TiN(111), with a full layer of O in the places of the next N, and H on one O in three, reaction O-H* + Ru(C6H6)(chd) → O-Ru(C6H6)(chd·H)* (Ru(C6H6)(chd) = (benzene)(1,3-cyclohexadiene)ruthenium), 0.93 nm² cell, gas at 10 Pa by transition-state theory on r²SCAN+rVV10 (remark: this method missed its lab check on sticking probabilities; a lower path may exist; the saddle may be that of another motion) -> Arrhenius activation energy for reaction from the adsorbed state (250 °C) 1.58 eV, lg(A/s⁻¹) for the forward reaction of the adsorbed reactant, T = 250 °C 13.3, log10(k/s⁻¹) from the adsorbed state at 250 °C -1.9, log kb (base 10, backward reaction, s⁻¹) at 250 °C 3.1, log₁₀ of the forward reaction rate per surface site (s⁻¹) at 250 °C, back reaction ignored -7.1
amorphous HfO₂ with a surface F density of 6.7 nm⁻², reaction MoO2Cl2 → MoO2Cl* + Cl* (with one of the surface's O pulled off it and onto the Mo in the product's settled form), 1.19 nm² supercell, gas pressure 10 Pa by transition-state theory on rev-vdW-DF2//r²SCAN+rVV10 (remark: this method missed its lab check on sticking probabilities; includes a rearrangement of the surface; one patch of a glass that a learned potential made; the slab has a lower form) -> Arrhenius activation energy for reaction from the adsorbed state (250 °C) 0.59 eV, log10(k/s⁻¹) from the adsorbed state at 250 °C 7.2, log₁₀ of the forward reaction rate per surface site (s⁻¹) at 250 °C, back reaction ignored 3.3
amorphous SiO₂ surface bearing 4.1 OH groups per nm², reaction O-H* + Ru(acac)2(CO)2 → O-Ru(acac)(CO)2* + Hacac (Ru(acac)2(CO)2 = bis(acetylacetonato)dicarbonylruthenium) at a full inhibitor layer of bis(dimethylamino)dimethylsilane (bound by SiMe2(NMe2)2 + H* → SiC4H12N* + C2H7N; 2.1 per nm²), 1.45 nm² supercell, gas pressure 10 Pa by transition-state theory on optB88-vdW//r²SCAN+rVV10 (remark: not checked against measurements; from a constrained structure, not a true saddle; one patch of a glass that a learned potential made; the slab has a lower form; the top may be a constrained point on the way into the layer; with estimated vibrations) -> Arrhenius activation energy for reaction from the adsorbed state (250 °C) 1.92 eV, log10(k/s⁻¹) from the adsorbed state at 250 °C -7.8, log kb (base 10, backward reaction, s⁻¹) at 250 °C 6.1, log10 of the reactive sticking probability at 250 °C -17.0
clean (110) surface of tungsten, reaction HfCl4 → HfCl3* + Cl* at a full inhibitor layer of 1-hexene (bound by BuCHCH2 → C6H11* + ½ H2; 3.4 per nm²), less one molecule per cell,, 1.48 nm² supercell, gas pressure 10 Pa by transition-state theory on r²SCAN+rVV10 (remark: not checked against measurements; from a constrained structure, not a true saddle; the inhibitors move aside, over an unknown barrier; the top may be a constrained point on the way into the layer; with estimated vibrations) -> Arrhenius activation energy for reaction from the adsorbed state (250 °C) 0.05 eV, lg(A/s⁻¹) for the forward reaction of the adsorbed reactant, T = 250 °C 11.6
clean (0001) surface of ruthenium, reaction Ru(cymene)(chd) → C16H21Ru* + H* (by C-H scission; Ru(cymene)(chd) = (1,3-cyclohexadiene)(p-cymene)ruthenium) at a full inhibitor layer of bis(dimethylamino)dimethylsilane (bound by SiMe2(NMe2)2 → SiC6H17N2* + ½ H2; 1.9 per nm²), less one molecule per cell,, 1.57 nm² supercell, gas pressure 10 Pa by transition-state theory on r²SCAN+rVV10 (remark: not checked against measurements; from a constrained structure, not a true saddle; the top may be a constrained point on the way into the layer; with estimated vibrations) -> Arrhenius activation energy for reaction from the adsorbed state (250 °C) 0.73 eV, lg(A/s⁻¹) for the forward reaction of the adsorbed reactant, T = 250 °C 12.3, log10(k/s⁻¹) from the adsorbed state at 250 °C 5.3, log10 of the reactive sticking probability at 250 °C -1.0